We ran HSE06 hybrid DFT on neutral lithium at an interstitial site (Li_i) in BeCdGe2As4 (I-4, no. 82) (32-atom cell) and found that its computed largest gap near EF is 0.749 eV and its computed electronic gap between occupied and empty levels is 0.000 eV.
We ran HSE12s on SrAu2Ge2(110) (P4/nmm, no. 129) (8.9 Å film) and found that its density of states within about 0.2 eV of the Fermi energy is 0.386 states/eV per atom.
When a neutral sulfur-on-bromine antisite (SBr) in a sheet of ZrSHBr (48-atom cell) is calculated with DFT-LDA (remark: doubtful), the work function is 6.85 eV.
We ran r2SCAN meta-GGA on MnCrF5 (C2/c, no. 15) and found that its maximum atom-resolved spin moment is 4.335 μB.